HSE06 gives Cr4TiMoN6 in Pmmn a calculated energy band gap of 0.00 eV.
HSE06 gives Rh2MoO6 in P42/mnm a formation energy of -1.32 eV/atom.
the Bethe-Salpeter equation for an X-ray absorption spectrum (on r2SCAN's bands) gives (NO)(BF4) in Pnma, No. 62 a BSE absorption cross-section at the first O K-edge peak of 10.12 Mb.
a thermal average over PBEsol's bands (fitted to HSE06's, with spin-orbit coupling) gives CuAlTeSe in I2_12_12_1, No. 24 (carriers: electrons) a HSE06 conductivity effective mass of electrons of 0.176 m_e.
HSE06 predicts that K2AgAlAs2 in Ibam, No. 72 has a HSE06 maximum zone-center phonon frequency without the non-analytical term correction of 346 cm^-1, a HSE06 integrated intensity of the strongest infrared band of 551 km/mol per formula unit, a HSE06 total integrated infrared absorption intensity per unit volume of 8.36 km/mol per Å³, a strongest IR line intensity normalized to the sum of all IR intensities, calculated with HSE06 of 43 % and a wavenumber of the most intense infrared band calculated with HSE06 of 262 cm^-1.
r²SCAN predicts that the (101) surface of GeO2 in P2/m (remark: may be polar) has a surface energy of 1.15 J/m^2.
r²SCAN gives a Sc3Ru4Sn(211) slab in P4/mmm, No. 123 an electron work function of 3.53 eV.
r2SCAN+U, without spin-orbit coupling, over all directions predicts that double perovskite NiMnIn2O6 has a CBM effective mass of 1.57 m_e.
r²SCAN gives a Pb3Cd2O8(11-24) slab in P6_3mc, No. 186 (remark: may be polar) a surface energy of 0.86 J/m^2.
strained cells' levels (r2SCAN, without spin-orbit coupling) predicts that PbGeS2 in P2_1/c, No. 14 (temperature: 600, bands: hse06, carriers: electrons, doping: 19) has a CBM deformation potential E_def of 3.6 eV.
r²SCAN predicts that Ca2GeN2 in P4_2/mbc, No. 135 has a B_0 of 86 GPa.
r²SCAN predicts that sulvanite-type Cu3TaS4 in P-43m has a mass density of 5.01 g cm⁻³, an energy above the convex hull of competing phases of -64 meV atom⁻¹ and an E_coh of 4.65 eV/atom.